Calculated properties

According to r2SCAN meta-GGA, the Ge/Si(001) system with 4 Ge added (geometry 698513) has an energy referenced to the starting point of -0.93 eV.